Computed values

We ran r2SCAN+rVV10 on the Pd3S(001) [Cmcm]/ScB12(110) [Fm-3m] interface and found that its W_sep is 3.28 J/m^2, its shortest interatomic distance across the interface is 1.91 Å and its V_CPD is -1.08 eV.
When P63/mmc Ti(10-11) on F-43m ZnSe(110) is calculated with r2SCAN+rVV10 (remark: this method failed a lab check: work of separation), the W_sep is 2.37 J/m^2.
When Cr(110) on Ta2O5(100) (B-type pentoxide structure) is calculated with r2SCAN+rVV10 (remark: this method failed a lab check: a work of adhesion's change between two substrates), the W_sep is 1.95 J/m^2, the work of adhesion (limited to the metal's work of cohesion) is 1.95 J/m^2 and the contact angle (CA) is 112 deg.
When the Ca2SnO4(101) [Pbam]/BaTiO3(11-20) [R3m] interface is calculated with r2SCAN+rVV10, the W_sep is 1.13 J/m^2, the shortest interatomic distance across the interface is 1.77 Å and the interface dipole barrier is -1.67 eV.